Computed values

Compound	Case	Functional	Remark	Result
a-InGaZnO4 cooled at a rate of 270 × 10¹² K/s	O atom (bonded to 3 In and 1 Zn; 2.57 Å from the defect) at an O vacancy (charge +2; the missing O was bonded to 1 In, 1 Ga and 2 Zn; nearest metals Zn at 1.6 Å, In at 2.3 Å, Zn at 2.3 Å, Ga at 2.7 Å and In at 3.4 Å)	LAK on r2SCAN geometries	such values missed their lab check; a learned potential made the glass	C_Q(¹⁷O) 2.38 MHz
gas-phase dissociation C3F8⁺ → i-C3F7⁺ + F	parent molecule: octafluoropropane	ωB97M-V//ωB97X-D3(BJ)	not checked against measurements	ΔE of dissociation at 0 K 2.73 eV
bare (0001) surface of α-Al2O3	surface O atom (bonded to 2 Al, and to C of the adsorbate; 0.5 Å above the adsorbate-free surface's top heavy atom) beside reacted CF2 (split into CF (on Al and O) and F (on Al)), at a coverage of 0.73/nm²	r2SCAN on r2SCAN+rVV10 geometries	other products may be lower	atoms-in-molecules (AIM) charge on O in the ground state -1.41 e; final-state partial charge on O from Bader analysis, including the charge of the core hole -0.83 e
otherwise H-covered Si(001)-2×1	reaction SiH2Cl* + H* → SiH2* + HCl(g) (elimination from an adsorbed fragment; the group's Cl leaves with the other site's H, and its Si atom bonds to that site) at neighbouring atoms of two dimers in one row (Si-SiH2Cl and Si-H), 2.36 nm² cell	transition-state theory on rev-vdW-DF2//r2SCAN+rVV10	not checked against measurements	lg(k/s⁻¹), path start → TS, at 400 °C -6.1; lg(k/s⁻¹), path start → TS, at 600 °C -1.6; lg(k/s⁻¹), path start → TS, at 800 °C 1.2; lg(k/s⁻¹), path start → TS, at 1000 °C 3.1
second transition state in the aqueous cleavage of the Si-Si bond of Si(OSiH3)(SiH3)(OH)-SiH3 (a cluster model of silicon with oxygen) by HF2⁻	3 further explicit waters, etchant at 1 mol/L, associative path; at this point: Si-Si breaks	ωB97M-V/SMD//B3LYP-D4	-	Wiberg bond index (WBI) for the Si-Si bond to the departing group 0.17; IAO charge on the central Si atom 1.50 e; partial charge on the leaving silicon from intrinsic atomic orbital analysis -0.27 e
antiparallel bilayer of BN in Ab Cb stacking	atomic planes listed from the bottom, A/B/C for anions and a/b/c for cations	optB86b-vdW	not checked against measurements	rigid-layer shear mode frequency 27.6 cm^-1; interlayer breathing mode frequency in the rigid-layer approximation 86.5 cm^-1
gaseous 2,2,2-trifluoroethanol (CF3CH2OH)	F atom (bonded to C; one of 3 alike), isolated gas-phase molecule	RPBE ΔSCF on r2SCAN+rVV10 geometries	-	F 1s core ionization energy (vacuum-level reference, calibrated using one measured peak) 693.99 eV; ΔBE(F 1s) vs. F bonded to H in HF(g) -0.32 eV
bare Cu(111)	reaction HfCp(NMe2)3 → Hf(C5H5)(NMe2)2* + NMe2* (HfCp(NMe2)3 = (cyclopentadienyl)tris(dimethylamido)hafnium) at a full inhibitor layer of ethanol (bound by EtOH → C2H5O* + ½ H2; 4.7 per nm²), less one molecule per cell,, 1.48 nm² cell	optB88-vdW//r2SCAN+rVV10	not checked against measurements; an unconfirmed saddle; includes a rearrangement of the surface; the inhibitors move aside, over an unknown barrier	TS energy relative to separated reactants -0.65 eV; barrier height measured from the adsorbed state 0.38 eV; change in transition-state energy due to the inhibitor (inhibited − uninhibited, most favorable site on each) -0.25 eV